## cubic rubidium silver cerium fluoride (Rb2AgCeF6) [Fm-3m, #225]
r2SCAN+U results
remark: the magnetic order is undecided
magnetic moment: 0.10 μB/atom

## hexagonal Rb3OI [P63/mmc, #194]
DFT-PBE results
computed E_gap: 0.87 eV

## triclinic Rb2TiSb2S6 [P-1, #2]
r2SCAN+rVV10 results
cell volume per atom: 27.1 Å³/atom

## tetragonal tantalum tungsten selenide (Ta2WSe) [P4/nmm, #129]
r2SCAN+rVV10 results
formation energy: -0.38 eV/atom

## tetragonal potassium gold sulfide (KAu5S4) [I4/m, #87]
DFT-HSE06 results
computed E_gap: 1.80 eV

## trigonal LiAlSiC2 [P3m1, #156]
DFT-r2SCAN results
cell volume per atom: 10.7 Å³/atom

## tetragonal HfONH [P-421m, #113]
r2SCAN+D4 results
magnetic moment: 0.00 μB/atom

## monoclinic CaSeO3 [P21/c, #14]
DFT-PBE results
cell volume per atom: 15.2 Å³/atom

## hexagonal chromium niobium oxide (CrNbO2) [P-6m2, #187]
DFT-r2SCAN results
highest magnetic moment on any atom: 2.91 μB
spontaneous magnetization: 0.00 T
abs(P(EF)): 0.0 %
E(lowest non-FM order) − E(FM): -388 meV per magnetic atom

## FePdF6 [C2/m]
r2SCAN+U results
ρ_calc: 3.15 g/cm3
E_hull (compound itself excluded from the hull): 59 meV atom⁻¹

## Tl2ScInTe4 [I-42m]
r2SCAN+rVV10 results
magnetic moment: 0.00 μB/atom

## cubic rubidium copper rhodium bromide (Rb2CuRhBr6) [Fm-3m, #225]
r2SCAN+rVV10 results
ρ_calc: 5.04 g/cm3
E_hull (compound itself excluded from the hull): 33 meV atom⁻¹
E_coh: 3.13 eV/atom

## hexagonal Ta3Re3SiB2 [P-62m, #189]
DFT-r2SCAN results
cell volume per atom: 13.4 Å³/atom

## scheelite-type EuWO4
DFT-r2SCAN results
magnetic moment: 1.17 μB/atom

## rhombohedral magnesium tungsten fluoride (MgWF6) [R-3, #148]
r2SCAN+U results
cell volume per atom: 13.4 Å³/atom

## orthorhombic scandium cobalt silicide (ScCoSi) [Pnma, #62]
DFT-r2SCAN results
highest magnetic moment on any atom: 0.59 μB
spontaneous magnetization: 0.00 T
abs(P(EF)): 0.0 %
E(lowest non-FM order) − E(FM): -6 meV per magnetic atom

## orthorhombic lithium gold arsenide (Li2AuAs) [Cmcm, #63]
HSEsol results
cell volume per atom: 17.2 Å³/atom

## cubic Ca6Ni8Zn15 intermetallic [Fm-3m, #225]
DFT-r2SCAN results
ρ_calc: 5.98 g/cm3
E_hull (compound itself excluded from the hull): 66 meV atom⁻¹
E_coh: 2.72 eV/atom
total density of states (TDOS) at EF: 0.62 per eV per atom

## rhombohedral calcium manganese oxide (CaMnO3) [R-3c, #167]
r2SCAN+U results
magnetic moment: 0.00 μB/atom

## GdMgAg2 [Fm-3m]
DFT-r2SCAN results
shear modulus: 17 GPa
tensile modulus: 46 GPa

## Heusler YAu2In [Fm-3m, #225]
DFT-PBE results
shear modulus: 21.6 GPa
tensile modulus: 60 GPa

## orthorhombic ordered Mg0.5Cd0.5S [Pmc21, #26]
r2SCAN+rVV10 results
formation energy: -1.22 eV/atom

## Cs3Mn4Sb2Cl17 [P-3m1]
r2SCAN+U+rVV10 results
ρ_calc: 3.39 g/cm3
E_hull (compound itself excluded from the hull): 15 meV atom⁻¹

## monoclinic cadmium manganese oxide (Cd3Mn2O5) [C2/m, #12], start: HSE06
G0W0@HSE06 results
HSE06+G0W0 band gap: 1.42 eV
spin-conserving Eg^dir (G0W0/HSE06): 1.60 eV
spin splitting of the conduction band edge (HSE06+G0W0): 0.00 eV
valence band edge spin splitting (HSE06+G0W0): 0.00 eV